First-principles data

With r2SCAN, we obtain for MgHfMoO6 (P42nm) (remark: has imaginary modes) a high-frequency dielectric constant ε∞ of 5.37, an index of refraction of 2.32, a birefringence of 0.070, a reflectivity below the band gap of 0.158, an electronic polarizability of 14.6 Å³ per formula unit and a highest infrared-active longitudinal optical mode frequency of 850 1/cm.

With r2SCAN, we obtain for alpha-VLi7N4 (temp. 600 K) a phonon frequency at which cumulative κ_lat reaches 50% of the total of 135 1/cm and a phonon frequency at which cumulative κ_lat reaches 90% of the total of 458 1/cm.

With r2SCAN, we obtain for YCuIn (P-62m) (remark: without LO-TO splitting) a top zone-centre optical mode of 176 1/cm.

Calculations on FeMg2O4 (Cmmm) (temp. 600 K) with r2SCAN+U yield a 100 × F_cubic/F_harmonic at classical thermal displacements of 19, a four-phonon percentage of the total scattering rate of heat-carrying phonons of 9 and a Wigner coherence term as a percentage of total κL of 5.

Calculations on Ni2Rb2TeO6 (C2/m) with r2SCAN+U yield a vibrational free energy F_vib at T = 50 K of 59 meV/atom, a vibrational free energy F_vib at T = 100 K of 57 meV/atom, a vibrational free energy F_vib at T = 200 K of 46 meV/atom, a vibrational free energy F_vib at T = 298 K of 27 meV/atom, a vibrational free energy F_vib at T = 600 K of -69 meV/atom and a vibrational free energy F_vib at T = 1000 K of -252 meV/atom.

Calculations on GaGdGe2O7 (P2_1/c) (temp. 600 K) with r2SCAN yield an a-axis κph within one 100 nm crystallite of 1.9 W/(m K), a κL ∥ b (within one 100 nm grain) of 2.4 W/(m K) and a phonon thermal conductivity in the c direction inside one 100 nm grain of 2.0 W/(m K).

With PBEsol+U, we obtain for CuBi2O4 (P4/ncc) a high-frequency dielectric constant ε∞ of 6.92, an ε0 − ε∞ of 15.5, an index of refraction of 2.63, a birefringence of 0.165, a reflectivity below the band gap of 0.202 and an electronic polarizability of 16.4 Å³ per formula unit.

With HSE06 with spin–orbit coupling, we obtain for hole transport in ordered Hf0.5Zr0.5O2 (I4_1/a) a Seebeck coefficient α for a doping density of 1e+18/cm³ at room temperature of 770 μV K⁻¹, a Seebeck coefficient α for a doping density of 1e+19/cm³ at room temperature of 572 μV K⁻¹, a Seebeck coefficient α for a doping density of 1e+20/cm³ at room temperature of 376 μV K⁻¹ and a Seebeck coefficient α for a doping density of 1e+21/cm³ at room temperature of 193 μV K⁻¹.

Calculations on InCo2Nb2Sb (I-42d) with r2SCAN (remark: without LO-TO splitting) yield a top zone-centre optical mode of 284 1/cm.

With HSE06 with spin–orbit coupling, we obtain for hole transport in Cd2GeSiAs4 (I-4) a Seebeck coefficient α for a doping density of 1e+18/cm³ at room temperature of 355 μV K⁻¹, a Seebeck coefficient α for a doping density of 1e+19/cm³ at room temperature of 190 μV K⁻¹, a Seebeck coefficient α for a doping density of 1e+20/cm³ at room temperature of 96 μV K⁻¹ and a Seebeck coefficient α for a doping density of 1e+21/cm³ at room temperature of 41 μV K⁻¹.

With r2SCAN and r2SCAN+rVV10, we obtain for Bi2Sr2Ba2S (I4/mmm) a high-frequency dielectric constant ε∞ of 8.90, an ε0 − ε∞ of 25.2, an index of refraction of 2.98, a birefringence of 0.173, a reflectivity below the band gap of 0.248 and an electronic polarizability of 48.1 Å³ per formula unit.

With r2SCAN+U, we obtain for CoZnMg14O16 (P4/mmm) (temp. 300 K) an a-axis κph within one 100 nm crystallite of 11 W/(m K), a κL ∥ b (within one 100 nm grain) of 11 W/(m K) and a phonon thermal conductivity in the c direction inside one 100 nm grain of 13 W/(m K).